DFT results

| Compound | Space group | Method | Computed band gap [eV] |
|---|---|---|---|
| Hf<sub>2</sub>PN<sub>2</sub> | P6<sub>3</sub>/mmc | r²SCAN | 0.00 |
| TlGaO<sub>3</sub> | C2/m | HSE06 | 1.78 |